Calculated properties

According to mBEEF, IrPt4 in I4/m has a density of states N(E) averaged over approximately E$_F$ ± 0.2 eV of 1.391 states/eV per atom.
According to r2SCAN+rVV10, LuTaAs2 in P63/mmc has a density of states N(E) averaged over approximately E$_F$ ± 0.2 eV of 0.051 states/eV per atom.